Simulation summary

Experimentally, bulk Ga2S3 (Cc) has a band gap of 3.2 eV.
Q: What does HSE06 give for the Ga₂S₃(010) surface (Cm) (7.3 Å film) (remark: doubtful: the cells may differ in a second way, such as a distortion that only some of them made, so their differences needn't come from the stated change)?
A: The calculated energy gap is 3.55 eV.

Q: What does HSE06 give for a (100)-oriented film of In₈Se (about 11 Å thick, with Fe for the outermost In)?
A: The calculated energy gap is 0.00 eV.

Q: What does HISS+SOC give for the Ca₂AuO₂Br(112̄0) surface (R3̄m) (5.7 Å film)?
A: The calculated energy gap is 3.60 eV.

Task: estimate the r²SCAN result for the Ti₃MoRh₂(101̄0) surface (P3̄m1) (3.8 Å film).
Answer: calculated energy gap 0.00 eV

Task: estimate the HISS result for the LiO₃(010) surface (Imm2) (9.9 Å film).
Answer: calculated energy gap 0.00 eV

Task: estimate the HSE06 result for the LaNi₂GeN(100) surface (Cmcm) (7.3 Å film).
Answer: calculated energy gap 0.00 eV

Q: What does TASK give for ZrNb2WS8 (Pmm2)?
A: The calculated energy gap is 0.00 eV.

Q: What does HSE06 give for the RbBa₂TaO₅(010) surface (Immm) (12.9 Å film)?
A: The calculated energy gap is 2.93 eV.

Q: What does HSE06 give for the Na₄TlI₅(010) surface (Immm) (9.9 Å film)?
A: The calculated energy gap is 4.01 eV.

Q: What does HSE03 give for ZrPdAg (P63/mmc)?
A: The calculated energy gap is 0.00 eV.

Task: estimate the HSE06+D3(BJ) result for LaTe2S (Cmcm).
Answer: calculated energy gap 0.00 eV

Task: estimate the r²SCAN+D3(BJ) result for Pt₄CuSn (C2/m).
Answer: calculated energy gap 0.00 eV

Q: What does BLYP give for HfTiNbN3 (P3m1)?
A: The calculated energy gap is 0.00 eV.

Task: estimate the HSE06 result for SrPtTeO6 (P312).
Answer: calculated energy gap 4.15 eV

Q: What does SG4 give for Ti₁₂ZnSn₃ (Im3̄m)?
A: The calculated energy gap is 0.00 eV.

Task: estimate the HSE06 result for GaAl₄As₂Sb₃ (Cm).
Answer: calculated energy gap 1.36 eV

Task: estimate the r²SCAN result for TiAu₂Zn₂ (Cmcm).
Answer: calculated energy gap 0.00 eV

Q: What does r²SCAN+SOC give for HfTiNbSn (P4mm)?
A: The calculated energy gap is 0.00 eV.

Task: estimate the HSE06 result for the Li₂RaSnSe₄(100) surface (I4̄2m) (3.6 Å film).
Answer: calculated energy gap 2.71 eV

Task: estimate the WC result for a (001)-oriented film of Au₂Al (about 11 Å thick, with Ag for the outermost Au).
Answer: calculated energy gap 0.00 eV

Task: estimate the HSE06 result for the Sc₅SbTe₄(100) surface (I4/m) (9.2 Å film).
Answer: calculated energy gap 0.00 eV

Q: What does HSE12 give for the Ce₂N₂Se(112̄0) surface (P3̄m1) (7.8 Å film)?
A: The calculated energy gap is 2.53 eV.

Q: What does PBEsol give for the MnAsSe(001) surface (P2₁/c) (8.0 Å film)?
A: The calculated energy gap is 0.00 eV.

Q: What does HSEsol+SOC give for the LaYBi(100) surface (I4/mmm) (8.9 Å film)?
A: The calculated energy gap is 0.00 eV.

Task: estimate the HSE06 result for the Co₃Ni₈(100) surface (C2/m) (7.5 Å film).
Answer: calculated energy gap 0.00 eV

Task: estimate the HSE06 result for MnFe2Al3 (P4/mmm).
Answer: calculated energy gap 0.00 eV

Q: What does HSE06 give for a (100) film of Zr2ZnAl (about 11 Å thick ({110} on the underlying tetragonal axes), with Ga for the outermost Al)?
A: The calculated energy gap is 0.00 eV.

Q: What does r²SCAN give for the Ti₂NbAl₅(100) surface (I4/mmm) (5.9 Å film)?
A: The calculated energy gap is 0.00 eV.

Q: What does HISS give for Zr2Ti3N5 (Immm)?
A: The calculated energy gap is 0.00 eV.

Task: estimate the PBEsol result for HfTiV₂Ge₂ (Cmcm).
Answer: calculated energy gap 0.00 eV

Q: What does r²SCAN+rVV10 give for the Sr₃As₂(010) surface (Immm) (11.9 Å film)?
A: The calculated energy gap is 0.37 eV.

Task: estimate the HSE06 result for the (11-20) surface of LaZnAsN (P63mc) (4.0 Å film).
Answer: calculated energy gap 0.00 eV